Calculated properties

| Crystal | Symmetry | System | Theory | Remark | Result |
|---|---|---|---|---|---|
| ordered Hf₀.₅Zr₀.₅O₂ | Cmmm, #65 | Y incorporated on the Hf sublattice (YHf) | HSE06 | - | Y off-site displacement, q = +1 0.07 Å |
| polar orthorhombic (Pca21) Hf0.5Zr0.5O2 with Si on 3.12% of the cation sites and Ce on 3.12% of the cation sites | - | stress-free, one quasi-random Hf15Zr15SiCeO64 cell | r2SCAN+rVV10 | not checked against measurements | bulk modulus K (VRH) 214 GPa; isotropic aggregate shear modulus, (GV + GR)/2 108 GPa |
| α-cristobalite SiO2(101) with 4.9 single silanols per nm² | - | band of the rock of CH3 bonded to Si (mixed with the antisymmetric Si-C stretch of CH3 bonded to Si; the 2nd highest in wavenumber of 3 such; 2 modes per cell) at the reacting site after the step O-H* + SiMe3(NMe2) → O-SiMe3* + HNMe2, 1.6 nm² cell | r2SCAN+rVV10 | not checked against measurements; the product may have lower forms | absolute IR intensity A per cell (E-field perpendicular to the surface) 1.3 km/mol |
| gaseous TaMe2 | - | name: dimethyltantalum | binary-encounter-Bethe (BEB) theory on G0W0 levels//ωB97X-D3(BJ) | not checked against measurements | k_ion (Maxwellian electrons, kBT = 2 eV) 2e-15 m³/s; k_ion (Maxwellian electrons, kBT = 3 eV) 8.9e-15 m³/s; k_ion (Maxwellian electrons, kBT = 5 eV) 3.7e-14 m³/s; k_ion (Maxwellian electrons, kBT = 10 eV) 1.3e-13 m³/s |
| interstitial H near the Ge(001)/HfO₂ interface | - | 0.2 Å into the Ge from interface 1, the upper (001) face of Ge against HfO2, bonded to 1 O at charge +1, bonded to 1 O at charge -1 | r2SCAN | one site in one model; one charge is only metastable; includes a wider rearrangement of the stack; the H stays a proton, with its electrons on the stack's own atoms; the same calculation in HSE06 missed its lab check | thermodynamic transition level ε(+1/-1) relative to the Ge valence band maximum 0.83 eV |
| reaction Ti(C6H6)2* → Ti(cyclo[CCHCHCHCHCH])(C6H6)* + H* on Si/Ti-terminated C54-TiSi2(131) (axes a < b < c) | - | - | r2SCAN+rVV10//rev-vdW-DF2 | the same calculation in rev-vdW-DF2 missed its lab check; the barrier may be too low, as DFT didn't follow the whole path | intrinsic activation energy of the surface step, from the adsorbed reactant 0.60 eV; ETS relative to the gas-phase reactant -0.88 eV |
| the gas-phase ligand exchange AlH(CH3)Cl + SiH4 → AlH2Cl + SiH3CH3 | - | - | PW6B95-D3(BJ)//ωB97X-D3(BJ) | not checked against measurements | ΔrH(298 K) 9.4 kJ/mol |
| N dangling bond back-bonded to two Si with H added, near the interface of Si₃N₄ with the polar faces of Al₀.₂₅Ga₀.₇₅N | - | 5.3 Å into the amorphous Si3N4 from interface 1, the metal face, (0001), of Al0.25Ga0.75N against Si3N4 | HSE06 | one site in one model | spin-only total magnetic moment of the supercell, charge state 0 0.00 μB |
| HfSiO4 | I41/amd | Mn on Hf's site, net spin 3 μB at charge 0 and 4 μB at charge -1 | DD-r2SCAN | from an extrapolated curve; such barriers missed their lab check, and real ones can be far lower | Eb,p (classical, CC diagram, q = -1 before capture) 0.07 eV |
| Al₂O₃ on the As-terminated In₀.₅Ga₀.₅As(001) surface | - | As atom (bonded to 1 Ga at 2.48 Å, 1 In at 2.69 Å and 1 Al at 2.73 Å; 2.3 Å from the defect's centre; 0.8 Å into the In0.5Ga0.5As from the interface) at an As dangling bond (backed by one Al, one Ga and one In) with added OH (charge -1; spin moment 1 μB; 0.1 Å into the In0.5Ga0.5As from the interface) in a stack | PBEsol ΔSCF on HSE06 geometries | atoms' shifts narrowly missed their lab check; one small model of the interface; the alloy is an ordered stand-in; the passivant doesn't stay bonded at the defect; the defect has rebonded away from its first site | initial-state As 3d binding energy shift relative to the same atom in the defect-free structure -0.36 eV; final-state term of ΔEB(As 3d) relative to the same atom in the defect-free model -0.58 eV |
| rutile TiO₂ | - | Ir incorporated on the Ti sublattice (IrTi), net spin 2 μB at charge +3 and 3 μB at charge +2 | HSE06 | the spin is unsure; depends on the cell's size | mass-weighted lattice relaxation ΔQ between the +3 and +2 charge states 1.28 amu^½ Å; largest atom displacement on changing charge state, +3/+2 0.07 Å |
| adsorbate-free β-Si₃N₄(0001) | - | surface N atom (bonded to 2 Si, and to Si of the adsorbate; 0.3 Å below the adsorbate-free surface's top heavy atom) beside reacted trisilylamine (split into H6NSi3 (on N and Si) and 3 × H (on Si)), coverage 0.67 per nm² | HSE06 ΔSCF on r2SCAN+rVV10 geometries | its lab check passed, but had no case like this; the surface is metastable, as it has a lower form; other products may be lower | BE(N 1s) relative to E_vac of the surface prior to adsorption (single-line experimental calibration) 403.55 eV; N 1s BE shift from the substrate signal 0.89 eV |
| RuO2 | P42/mnm | Ar trapped at a vacancy of O, Ar next to 3 Ru and 9 O | r2SCAN | run without spin, though r2SCAN would give the crystal moments; rough, from a coarse k-mesh | trace of the relaxation volume tensor 12.0 Å3 |
| amorphous HfO₂ after 0.8 per nm² O-to-2 F replacements on the bare surface | - | recoil ejection of F from the surface, kick along the outward normal to the F atom, which has 2 F-Hf bonds to the surface and lies 0.57 Å below the highest atom, 1.19 nm² cell at 0 K, one trajectory after a recoil of 9.467 eV | r2SCAN molecular dynamics | the fragment may still share charge with the slab where its flight was stopped; a learned potential made the glass | rise in potential energy 5.58 fs into the simulation 0.86 eV; rise in potential energy 11.57 fs into the simulation 2.29 eV; rise in potential energy 17.05 fs into the simulation 3.38 eV; rise in potential energy 24.31 fs into the simulation 4.47 eV; rise in potential energy 32.37 fs into the simulation 5.31 eV; rise in potential energy 41.22 fs into the simulation 5.88 eV |
| C_Si associated with H near the interface of SiO₂ on 4H-SiC(112̄0) | - | 0.9 Å into the 4H-SiC from interface 1 | r2SCAN | one site in one model; the same calculation in HSE06 missed its lab check | thermodynamic charge-state transition energy (+1/-1) measured from the valence band top of 4H-SiC 1.24 eV |
| Dy₂O₃ | Ia3̄, #206 | Er incorporated on the Dy sublattice (ErDy), on the 8a site with 6 O neighbours at a mean 2.28 Å | r2SCAN | - | Bader charge of the Er atom in charge state 0 2.19 e |